{"formula": "fcc Rh(100) with 4.3 Cl atoms per nm², deposited at random and annealed", "case": "mean of 2 samples, 116 Å² surface cell", "xc": "r²SCAN", "mean Rh–Cl bond distance across the interface between added atoms and substrate [angstrom]": 2.51}